Simulation summary

decomposition of adsorbed CO2 to adsorbed CO and adsorbed O on the silicon-terminated (10-11) face of hexagonal MoSi2 by RPBE//rev-vdW-DF2 (remark: not checked against measurements) -> surface reaction energy ΔE, each adsorbate in its own cell -1.23 eV
the reaction Al(EtCp)Cl2* → AlCl2* + (EtCp)* on Al/Co-terminated CoAl(110) by optB88-vdW//rev-vdW-DF2 (remark: this method puts whole depositions too far uphill) -> surface reaction energy ΔE, each adsorbate in its own cell 0.25 eV
the reaction cyclo[C(CH2CH2)CHCHCHCH]* + O* → cyclo[C(CHCH2)CHCHCHCH]* + OH* on Ru(10-11) by r2SCAN+rVV10//rev-vdW-DF2 (remark: not checked against measurements) -> surface reaction energy ΔE, each adsorbate in its own cell -0.22 eV
surface reaction Al(CH3)2F* → Al(CH3)2* + F* on the Al-terminated γ-TiAl(110) surface by RPBE//rev-vdW-DF2 (remark: this method puts whole depositions too far uphill) -> surface reaction energy ΔE, each adsorbate in its own cell 0.58 eV